Computed values

We ran r²SCAN on Y6NSe3S2 [No. 12] and found that its EFG tensor eigenvalue Vzz for N is 0.18 ×10²¹ V/m², its quadrupole asymmetry parameter for nitrogen is 0.68, its magnitude of CQ(N) is 0.089 MHz, its N NQR frequency ν_NQR (highest line) is 0.082 MHz, its EFG tensor eigenvalue Vzz for S is -0.99 ×10²¹ V/m² and its quadrupole asymmetry parameter for sulfur is 0.01.